Calculated properties

Q: What does PBEsol give for calcite-type vanadium borate ((0001) biaxial strain, ε = -1.2%)?
A: The (0001) out-of-plane strain is 1.399 %.

Task: estimate the LDA result for barium calcium tin oxide (BaCaSn2O6) (#123).
Answer: lowest zone-center optical phonon frequency (negative if imaginary) -134.9 cm^-1